Formula, System, Theory, Remark, Result
electron ionization of gaseous BaCl with loss of a neutral chlorine atom to leave Ba⁺ + 2e⁻, -, PBE0-D3(BJ)//ωB97X-D3(BJ), not checked against measurements, thermochemical threshold energy at 0 K 9.89 eV
uncovered W(110) vs. NH2/NH-terminated amorphous Si3N4 (4.3 and 4.3 per nm² respectively), "initial uptake of HfCl4 after the inhibitor HCOOH (100 Pa; a layer with a one-molecule gap in each cell wherever it stays), precursor pressure at the surface 10 Pa", transition-state theory on r2SCAN+rVV10 (no better than guessing on published processes), "this method missed its lab check on sticking probabilities; first steps on ideal surfaces, not a film's selectivity; one patch of a glass that a learned potential made; the slab has a lower form; this approach missed its lab check on selectivity; uptake on Si3N4 is rough; uptake on W(110) is rough", log10 of the uptake rate on W(110) over that on Si3N4 (150 °C) 0.0
Al(N(CH3)2) adsorbed on Mo(111), -, RPBE//rev-vdW-DF2, the same calculation in rev-vdW-DF2 missed its lab check, "formation energy (against Al(s), CH4(g), NH3(g) and H2(g)) 0.36 eV"
hydroxylated (0001) surface of α-Al2O3 at a bridging OH coverage of 15.3 nm⁻², "band of the Hf-Cl stretch of Cl bonded to Hf (one mode per cell) at the reacting site after the step O-H* + O-HfCl3* → (O)2HfCl2* + HCl (earlier: HfCl4 binds at O-H and loses Cl as HCl), lateral cell size 1.4 nm²", GGA-PBEsol, the product may have lower forms, mean length of the stretching bonds 2.393 Å